| Crystal | Case | Method | Remark | Core-level Hf 4f7/2 binding-energy shift (relative to Hf bonded to 4 N in gaseous Hf(NMe2)4) [eV] | Initial-state part of the Hf 4f7/2 shift (relative to Hf bonded to 4 N in gaseous Hf(NMe2)4) [eV] | Final-state (screening) part of the Hf 4f7/2 shift (relative to Hf bonded to 4 N in gaseous Hf(NMe2)4) [eV] |
|---|---|---|---|---|---|---|
| hydroxylated monoclinic HfO2(001), with 7.6 bridging OH per nm² | Hf atom (in C2H6HfN; bonded to N, and to 4 O of the surface) of the adsorbed product of the step O-H* + (O)2Hf(NMe2)2* → (O)3Hf(NMe2)* + HNMe2 (earlier: Hf(NMe2)4 binds at O-H and loses NMe2 as HNMe2, then the grafted group loses NMe2 as HNMe2 to another O-H), coverage 0.95 per nm² | r2SCAN ΔSCF on r2SCAN+rVV10 geometries | not checked against measurements; the product may have lower forms; less sure for a transition metal in a compound | 0.24 | 0.93 | -0.69 |